Calculated properties

Compound, Space group, System, Functional, Remark, Mean electron mass [electron masses]
SnZnO2, P4mm, -, revPBE+D3, doubtful, 0.32
Al2NP, P-6m2, -, rev-vdW-DF2, -, 0.16
Pb3Hf2TiO9, P4/mmm, -, DFT-PBE, -, 0.80
Y3InN4, I4/mmm, -, DFT-PBEsol, -, 0.27
Ge3Sn3N8, Pm, -, mBJ, -, 0.23
Li4GeCS6, Cm, -, DFT-PBE, doubtful, 0.72
hexagonal trisodium antimonide, P6_3/mmc, "+1.5% (0001) biaxial strain, out-of-plane dimension fixed", DFT-r2SCAN, -, 0.11
Ge4SSe2Te, Pm, -, DFT (LDA), doubtful, 0.33
ScGaAl2N4, P4mm, -, WC, doubtful, 0.23
GeSiO4, C2/m, -, DFT-PBEsol, -, 0.36
CsInOS, Pmm2, -, DFT-PBE, -, 0.29
Sc3In2N5, R-3m, +1.5% equibiaxial strain in (0001), DFT-PBEsol, -, 0.63